{"compound": "isolated system of one neutral beryllium atom and one neutral manganese atom", "system": "lowest electronic state found, relative to the separate atoms", "method": "scalar-relativistic ωB97M-V", "remark": "not checked against measurements", "interaction energy (0.1 Å apart) [eV]": 7330.7, "interaction energy (0.125 Å apart) [eV]": 5145.2, "interaction energy (0.15 Å apart) [eV]": 3789.7, "interaction energy (0.2 Å apart) [eV]": 2223.8, "interaction energy (0.25 Å apart) [eV]": 1385.6, "interaction energy (0.3 Å apart) [eV]": 904.9}
{"compound": "isolated system of one neutral chromium atom and one neutral molybdenum atom", "system": "lowest electronic state found, relative to the separate atoms", "method": "scalar-relativistic LDA", "remark": "not checked against measurements", "interaction energy (2 Å apart) [eV]": -3.728}
{"compound": "isolated system of one neutral lithium atom and one neutral boron atom", "system": "lowest electronic state found, relative to the separate atoms", "method": "scalar-relativistic LDA", "remark": "not checked against measurements", "interaction energy (1.2 Å apart) [eV]": 2.954, "interaction energy (1.3 Å apart) [eV]": 1.532, "interaction energy (1.4 Å apart) [eV]": 0.493, "interaction energy (1.5 Å apart) [eV]": -0.235, "interaction energy (1.6 Å apart) [eV]": -0.722, "interaction energy (1.8 Å apart) [eV]": -1.327}
{"compound": "an isolated pair of neutral He and B atoms", "system": "lowest electronic state found, relative to the separate atoms", "method": "scalar-relativistic Hartree-Fock", "remark": "not checked against measurements", "interaction energy (2 Å apart) [eV]": 0.346, "interaction energy (2.2 Å apart) [eV]": 0.192, "interaction energy (2.4 Å apart) [eV]": 0.104, "interaction energy (2.6 Å apart) [eV]": 0.056}
{"compound": "isolated system of one neutral cadmium atom and one neutral bismuth atom", "system": "lowest electronic state found, relative to the separate atoms", "method": "scalar-relativistic ωB97M-V", "remark": "not checked against measurements", "interaction energy (0.9 Å apart) [eV]": 545.8, "interaction energy (1 Å apart) [eV]": 349.6, "interaction energy (1.1 Å apart) [eV]": 226.1}
{"compound": "an isolated pair of neutral Fe and Pt atoms", "system": "lowest electronic state found, relative to the separate atoms", "method": "scalar-relativistic PBE0", "remark": "not checked against measurements", "interaction energy (0.7 Å apart) [eV]": 731.7, "interaction energy (0.8 Å apart) [eV]": 413.6, "interaction energy (0.9 Å apart) [eV]": 242.1}
{"compound": "isolated system of one neutral beryllium atom and one neutral platinum atom", "system": "lowest electronic state found, relative to the separate atoms", "method": "scalar-relativistic MP2", "remark": "not checked against measurements; lacks spin-orbit coupling, which matters here", "interaction energy (1.3 Å apart) [eV]": 4.217, "interaction energy (1.4 Å apart) [eV]": 0.478, "interaction energy (1.5 Å apart) [eV]": -1.827, "interaction energy (1.6 Å apart) [eV]": -3.174}
{"compound": "isolated system of one neutral rubidium atom and one neutral silver atom", "system": "lowest electronic state found, relative to the separate atoms", "method": "scalar-relativistic r2SCAN", "remark": "not checked against measurements", "interaction energy (2.2 Å apart) [eV]": 0.402, "interaction energy (2.4 Å apart) [eV]": -0.627, "interaction energy (2.6 Å apart) [eV]": -1.169}